Calculated properties

NdBr₂Cl [#63] by hybrid DFT (HSE06) (remark: 4f levels left out) => computed least direct gap 4.30 eV
Zn₃PrP₃ [#194] by hybrid DFT (HSE06) (remark: 4f levels left out) => computed least direct gap 1.64 eV
Mo₂ScBa₃O₉ [#8] by hybrid DFT (HSE06) => computed least direct gap 1.54 eV
MnY₂O₂Se₂ [#12] by hybrid DFT (HSE06) => computed least direct gap 2.88 eV
PbLiClF₂ [#63] by DFT (r2SCAN) => computed least direct gap 5.13 eV, computed band gap with spin-orbit coupling 4.14 eV
Hf₂MnLi₂Se₆ [#12] by DFT (r2SCAN) => computed least direct gap 1.21 eV, computed band gap with spin-orbit coupling 1.12 eV
TiCrBiO₆ [#102] by r2SCAN+U => computed least direct gap 0.84 eV, computed band gap with spin-orbit coupling 0.87 eV
PtOF2 [Pca21] by hybrid DFT (HSE06) => computed least direct gap 2.47 eV, computed band gap with spin-orbit coupling 2.24 eV, computed least direct gap with spin-orbit coupling 2.41 eV
PaPuO4 [I41/amd] by hybrid DFT (HSE06) => computed least direct gap 1.64 eV
BaSrSe₂O₈ [#148] by DFT (r2SCAN) => computed least direct gap 4.79 eV
SrAt₂ [#164] by r2SCAN+rVV10 => computed least direct gap 3.41 eV, computed band gap with spin-orbit coupling 2.58 eV, computed least direct gap with spin-orbit coupling 2.58 eV
MgAgO₂ [#65] by hybrid DFT (HSE06) => computed least direct gap 0.50 eV, computed band gap with spin-orbit coupling 0.42 eV, computed least direct gap with spin-orbit coupling 0.50 eV
SnZrSe₄ [#44] by hybrid DFT (HSE06) => computed least direct gap 1.28 eV, computed band gap with spin-orbit coupling 0.81 eV, computed least direct gap with spin-orbit coupling 1.21 eV
Sb(SO4)F3 [P212121] by hybrid DFT (HSE06) => computed least direct gap 5.03 eV, computed band gap with spin-orbit coupling 5.03 eV, computed least direct gap with spin-orbit coupling 5.03 eV
Sc₆Cs₄CCl₁₃ [#141] by hybrid DFT (HSE06) => computed least direct gap 0.33 eV
C3H15Mo3N3S4 [P-1] by hybrid DFT (HSE06) => computed least direct gap 1.14 eV, computed band gap with spin-orbit coupling 1.13 eV
Sr3BiAlO6 [P21/c] by hybrid DFT (HSE06) => computed least direct gap 3.75 eV, computed band gap with spin-orbit coupling 2.81 eV, computed least direct gap with spin-orbit coupling 3.46 eV
PbBa₄Br₁₀ [#71] by hybrid DFT (HSE06) => computed least direct gap 4.70 eV, computed band gap with spin-orbit coupling 3.88 eV, computed least direct gap with spin-orbit coupling 3.92 eV
Fr2VBr6 [I4/mmm] by hybrid DFT (HSE06) => computed least direct gap 1.70 eV, computed band gap with spin-orbit coupling 1.60 eV
YCu2InO4 [P-3m1] by hybrid DFT (HSE06) => computed least direct gap 2.78 eV, computed band gap with spin-orbit coupling 1.89 eV
BaBiBSe4 [C2/m] by hybrid DFT (HSE06) => computed least direct gap 2.19 eV, computed band gap with spin-orbit coupling 1.62 eV, computed least direct gap with spin-orbit coupling 1.92 eV
Sr6ScGa(BO3)6 [R-3] by hybrid DFT (HSE06) => computed least direct gap 6.83 eV, computed band gap with spin-orbit coupling 6.73 eV
CuSeO₄ [#20] by r2SCAN+U => computed least direct gap 2.23 eV
MgSe [P63/m] by hybrid DFT (HSE06) => computed least direct gap 3.89 eV, computed band gap with spin-orbit coupling 3.82 eV; vs lab value: MgSe (zincblende, F-43m): band gap = 4.0 eV
InNaSeS [#24] by r2SCAN+rVV10 => computed least direct gap 2.16 eV
Pb2MgPuO8 [Cmmm] by hybrid DFT (HSE06) => computed least direct gap 2.79 eV
Sn₂Sr₃O₇ [#63] by hybrid DFT (HSE06) => computed least direct gap 4.22 eV, computed band gap with spin-orbit coupling 4.10 eV, computed least direct gap with spin-orbit coupling 4.22 eV
C₂H₈Co₃O₁₀S₂ [#14] by r2SCAN+rVV10 => computed least direct gap 1.36 eV
CuNa₅O₄ [#129] by hybrid DFT (HSE06) => computed least direct gap 2.08 eV, computed band gap with spin-orbit coupling 2.08 eV
GaBa₂GeAs [#59] by hybrid DFT (HSE06) => computed least direct gap 0.54 eV, computed band gap with spin-orbit coupling 0.11 eV, computed least direct gap with spin-orbit coupling 0.52 eV
C₇H₁₂Cl₃NO₄ [#2] by hybrid DFT (HSE06) => computed least direct gap 6.00 eV, computed band gap with spin-orbit coupling 6.00 eV
AlKP₂S₇ [#5] by hybrid DFT (HSE06) => computed least direct gap 3.70 eV, computed band gap with spin-orbit coupling 3.67 eV